First-principles data

ordered In0.8Al0.2P (Cm), point defect Ge(P) (site 1 of 5), on 1 of 15 sublattice sites / LDA (remark: doubtful) / net spin moment of the cell 0.229 μB / largest spin moment on one atom 0.026 μB
ordered Si0.5Ge0.25Sn0.25 (R3m), (11-20) face, hydrogen-terminated film, 8.2 Å thick / PBEsol / calculated smallest direct gap 1.133 eV
ordered CdSe0.5S0.5 (P-4m2) / PBEsol (remark: doubtful) / mean electronic relative permittivity 8.142
NbMo (Cmmm), neutral point defect Nb(Mo), 32-atom supercell / r²SCAN / density of states within about 0.4 eV of the Fermi level 0.688 states/eV per atom
Pt3Ni3Ge2Si (Pm) / RPBE / formation energy -0.41 eV/atom
Ti3Pb (P63/mmc), (0001) face, 9.5-Å-thick slab / PBEsol / calculated band gap 0.00 eV
TaMoS4, sheet / WC / work function 5.96 eV
GaAl5N6 (P31m), point defect C(N) (site 2 of 3), dopant: C, 5.56% / PBE / lattice constant a 5.476 Å / lattice constant c 5.049 Å / mean distance from the doped site to its 4 nearest neighbours 1.970 Å / change in volume per atom 0.998 %
BiSbS2I2 (Pmn21) / PBE+D3 (remark: doubtful) / hole mass (harmonic mean over directions) 0.675 m_e
SrPbNb2O6 (P4/mmm), point defect Bi(Pb), on 1 of 4 sublattice sites / RPBE / density of states within about 0.4 eV of the Fermi level 0.397 states/eV per atom
HfTa2C3 (Cmcm), (001) face, 6.7-Å-thick slab / PBEsol / mean distance to the nearest neighbour 2.174 Å / distance between the film's outermost nuclei 4.622 Å / shortest distance between two atoms 2.079 Å
RuFeS4 (P2/m), neutral point defect V(Ru), (010) biaxial strain ε = +1.5% (indexed on the ordered crystal's axes), 24 atoms per cell / PBEsol / calculated gap between filled and empty levels 0.000 eV
ScGe2SbSe5 (P3m1) / r2SCAN+rVV10 / lattice constant a 3.945 Å / lattice constant c 15.99 Å
1T-tin disulfide, atomically thin sheet, 4-layer-thick film / PBE+D3(BJ) / calculated smallest direct gap 1.706 eV [expt.: bulk SnS2 (CdI2 type, P-3m1): smallest direct gap = 2.88 eV (single crystal, forbidden direct transitions, optical absorption)]
Na3I2Br (P-6m2), (11-20) face, 6.5-Å-thick slab / PBEsol / ionization potential 5.91 eV
ordered Hf0.5Zr0.5N (C2/m) / r²SCAN / formation energy -1.88 eV/atom